Simulation summary

r2SCAN meta-GGA run on NiKO2 [I-42d, #122] finished: volume per atom = 14 Å^3/atom
r2SCAN+rVV10 run on aravaipaite (Pb3AlF9·H2O) [P-1, #2] finished: D_calc = 6.89 g/cm3, energy relative to the most stable decomposition products = -8 meV/atom, E_coh = 4.44 eV per atom